Calculated properties

NaLaHfSnO6 (space group I-4, No. 82) was studied in DFT (LDA) (remark: doubtful: it includes the strain energy of another functional's geometry), where its NaLaHf2O6–NaLaSn2O6 mixing energy (I-42m endmembers as reference) equals -11.77 meV per atom.